DFT results

formula & space group & case & functional & remark & result \\
\hline
Ca3Nb4O12F2 & C2/c & (71-1) surface & r2SCAN & - & γ$_{surf}$ 0.89 J/m^2 \\
AlOs$_{4}$TaTiSc & P4/mmm & (100) surface plane & r2SCAN & - & γ$_{surf}$ 2.82 J/m^2 \\
Al$_{2}$Ga$_{2}$Cu$_{3}$ & P4/mmm & - & r2SCAN & - & shear modulus G 26 GPa; Young's modulus E 72 GPa \\
GaInO$_{3}$ & Pna2$_{1}$ & - & the study of doping limits (r2SCAN, against HSE06's band edges) & - & E$_{CBM}$ − E$_{pin}$ for n-type doping -1.35 eV; p-type pinning level E$_{pin}$ − E$_{VBM}$ 1.43 eV \\
ZrTe$_{2}$O$_{8}$ & P2 & - & r2SCAN & - & formation energy from the elements -1.68 eV per atom \\
OsSi2P4 & P1 & (001) surface & r2SCAN & may be polar & γ$_{surf}$ 1.46 J/m^2 \\
Fe2Co2BAs2 & I4/m & - & r2SCAN & - & formation energy from the elements -0.05 eV per atom \\
GaNi$_{4}$Sb$_{3}$ & Pmm2 & (110) surface plane & r2SCAN & on (110), next to Ni & dissociative adsorption barrier of gas-phase H$_{2}$ (r2SCAN) 0.3 eV; r2SCAN TS energy for H$_{2}$ dissociation relative to the gas-phase molecule and clean surface 0.30 eV; E$_{ads}$(dissociated H$_{2}$, adjacent fragments, r2SCAN) 0.11 eV \\
ZnAl4 & R-3m & (10-14) surface & r2SCAN & - & γ$_{surf}$ 0.94 J/m^2 \\
WPtAg & P2/m & - & r2SCAN & - & volume 15.9 Å³ per atom \\
TiCo2Be & Fm-3m & - & r2SCAN & - & magnetic moment 0.00 μB/atom \\
SnHgCs$_{2}$S$_{4}$ & C2/m & - & r2SCAN+rVV10 & - & ρ$_{calc}$ 4.42 g/cc; decomposition energy (negative if stable) 54 meV/atom; cohesive energy E$_{c}$ 3.14 eV per atom \\
Fe2AlSi & Fm-3m & - & r2SCAN & - & formation energy from the elements -0.25 eV per atom \\
Os$_{8}$HfSc$_{3}$ & P3m1 & (10$\bar{1}$0) surface plane & r2SCAN & - & γ$_{surf}$ 2.75 J/m^2 \\
B2AsP & Pna21 & - & r2SCAN & - & volume 12.6 Å³ per atom \\
Pd$_{3}$B$_{2}$ & Pbcn & (310) surface plane & r2SCAN & - & γ$_{surf}$ 1.17 J/m^2 \\